Compound & Space group & Case & Method & Remark & Result & measured \\
\hline
Sr$_{2}$SnS$_{3}$ & C2/c & (0 0 1) slab, 7.9 Å thin film & r²SCAN+rVV10 & - & theoretical bandgap energy 2.38 eV & - \\
A15 V3Au & Pm-3n & Cr substituting for V, 1 in 24 & LDA & doubtful: it includes the strain energy of another functional's geometry & substitution energy 0.53 eV & - \\
CaY$_{3}$Zr$_{2}$N$_{6}$ & C2/m & neutral N monovacancy (next to 1 Ca, 3 Y and 2 Zr), 36-atom cell, μ$_{i}$ = μ$_{i}$(pure element) & PET-OMAD-S (machine-learned potential) & - & ΔE$_{f}$ 4.08 eV & - \\
BaSrSi & Pnma & (1 0 0) slab, 16.8 Å thin film & HSE06 & - & ionization potential 1.94 eV & - \\
ordered Sn$_{0.75}$Si$_{0.25}$O$_{2}$ & Immm & neutral O self-interstitial, 36-atom cell, μ$_{i}$ = μ$_{i}$(pure element) & HSE06 & doubtful: it includes the strain energy of another functional's geometry & ΔE$_{f}$ 2.32 eV & - \\
ZrSnSiGeO$_{8}$ & I$\bar{4}$m2 & - & BLYP & - & bulk modulus B 153 GPa & - \\
CaPd$_{2}$Sb & Pnma & - & SCAN+rVV10 & - & DOS within ~0.4 eV of E$_{F}$ 0.311 states/eV per atom & - \\
Zr2CrTi3 & P63/mmc & - & HISS & - & DOS within ~0.4 eV of E$_{F}$ 0.782 states/eV per atom & - \\
Mg$_{5}$In & R32 & (10$\bar{1}$0) slab, 4.7 Å thin film & r2SCAN & - & mean nearest-neighbour distance 3.076 Å; film thickness measured between the outermost atomic centers 3.187 Å; closest atom–atom distance 3.052 Å & - \\
Pd$_{7}$In & Fm$\bar{3}$m & Ag-on-In substitution, site fraction 1/4 & HSE06 & - & substitution energy 2.25 eV & - \\
Y5RhAu4 & P4/mmm & - & vdW-DF & - & DOS within ~0.2 eV of E$_{F}$ 0.641 states/eV per atom & - \\
AgAl$_{5}$ & P$\bar{3}$m1 & (10$\bar{1}$0) slab, 5.0 Å thin film & HSE06 & - & theoretical bandgap energy 0.00 eV & - \\
SbAsAg$_{2}$Se$_{4}$ & P2/m & - & HSE06 & - & DOS within ~0.4 eV of E$_{F}$ 0.093 states/eV per atom & - \\
Cs$_{2}$Li$_{2}$ThSe$_{4}$ & C2/m & neutral Se monovacancy (3-fold site), 27-atom cell, μ$_{i}$ = μ$_{i}$(pure element) & MS1 & doubtful: it includes the strain energy of another functional's geometry & ΔE$_{f}$ 4.79 eV & - \\
C15 ScIr$_{2}$ & - & neutral Sc monovacancy, Ir-rich limit, 24-atom supercell & r2SCAN & - & ΔE$_{f}$ 1.47 eV & - \\
Ag$_{3}$InSn$_{2}$ & Cmcm & (0 1 0) slab, 8.5 Å thin film & PBEsol & - & surface formation energy 0.84 J m⁻² & - \\
Ba3AlO & Pm-3m & - & r2SCAN & - & unit cell dimension a 5.471 Å; theoretical density 4.614 g/cm3; mean nearest-neighbour distance 2.962 Å; average distance from Ba to its 2 nearest neighbors 2.735 Å & - \\
YPtZnAl2 & I4mm & (100) surface, 6.1 Å film & r2SCAN & - & mean nearest-neighbour distance 2.576 Å; film thickness measured between the outermost atomic centers 4.211 Å; closest atom–atom distance 2.406 Å & - \\
CaIrGa$_{3}$ & I4mm & - & r2SCAN & - & volume 19.2 Å³ per atom & - \\
AgZnInSe$_{3}$ & Cm & - & r²SCAN0 & - & theoretical widest DOS gap near the Fermi level E$_{F}$ 1.899 eV; theoretical gap between the highest occupied and lowest unoccupied levels 1.899 eV & - \\
TiMo$_{3}$Se$_{7}$Te & P1 & neutral O interstitial defect, calculated in a cell of 24 atoms & PBEsol & - & DOS within ~0.4 eV of E$_{F}$ 0.184 states/eV per atom & - \\
Sm$_{3}$InN & Pm$\bar{3}$m & P-on-N substitution, site fraction 1/8 & HSE06 & - & total spin magnetic moment of the cell 128.6 μB; largest atomic spin magnetic moment 5.246 μB & - \\
Ta4Pt & I4/m & Ni substituting for Pt, 1 in 5 & HSE06 & - & DOS within ~0.4 eV of E$_{F}$ 0.617 states/eV per atom & - \\
Sc$_{2}$Ag$_{2}$SnS$_{6}$ & C2/m & (0 1 0) slab, 5.6 Å thin film & HSE06 & - & theoretical bandgap energy 1.91 eV & - \\
AgBS$_{2}$ & C2/c & (0 0 1) slab, 9.2 Å thin film & HSEsol & - & ionization potential 6.63 eV & - \\
Cd$_{2}$Ir$_{2}$AlSn$_{3}$ & Cm & - & PBEsol & - & enthalpy of formation -0.25 eV per atom & - \\
BaMg4Pd & Pmma & neutral Pd vacancy, 24-atom cell & HSE06 & - & DOS within ~0.4 eV of E$_{F}$ 0.525 states/eV per atom & - \\
MoSi2-type Au$_{2}$Al & I4/mmm & - & HSE06 & doubtful: it includes the strain energy of another functional's geometry & enthalpy of formation -0.33 eV per atom & Au2Al (γ): formation enthalpy = -0.3617 eV/atom \\
SnMoSe$_{3}$Te & Pm & isolated sheet, N = 2 layers & HSE12s & doubtful & vacuum work function 5.72 eV & - \\
Ca$_{3}$PdGa$_{3}$Ge$_{2}$ & P31m & Sn-on-Ge substitution, site fraction 1/6 & HSE06 & - & DOS within ~0.4 eV of E$_{F}$ 0.284 states/eV per atom & - \\
Ca$_{3}$Al$_{2}$Ge$_{4}$ & C2/m & (1 1 0) slab, 3.8 Å thin film & r2SCAN & - & theoretical bandgap energy 0.25 eV & - \\
HfZrCoAs & P2$_{1}$/m & (0 0 1) slab, 14.0 Å thin film & PBEsol & - & vacuum work function 2.80 eV & - \\